Computed values

| crystal | symmetry | functional | result |
|---|---|---|---|
| YMg₃Ru | P2₁/m, #11 | DFT-r2SCAN | states at the Fermi level 0.59 per eV per atom |
| Fe5CoGe6 | P2/m | DFT-r2SCAN | plasma frequency 2.18 eV; rms Fermi velocity 2.40 ×10⁵ m/s; resistivity times mean free path 27.3 ×10⁻¹⁶ Ω m²; lowest plasma frequency 2.00 eV; highest plasma frequency 2.35 eV; resistivity times mean free path along best axis 22.8 ×10⁻¹⁶ Ω m² |
| Eu₂Cd₂As₃ | C2/m, #12 | r2SCAN+rVV10 | plasma frequency 0.87 eV; rms Fermi velocity 2.40 ×10⁵ m/s; resistivity times mean free path 167 ×10⁻¹⁶ Ω m²; lowest plasma frequency 0.55 eV; highest plasma frequency 1.00 eV; resistivity times mean free path along best axis 123 ×10⁻¹⁶ Ω m² |
| InSb2O4Cl | P4/mmm | r2SCAN+SOC | valence spin splitting 0.00 meV; valence spin splitting coefficient α 0.00 eV Å; conduction spin splitting 0.00 meV; conduction spin splitting coefficient α 0.00 eV Å |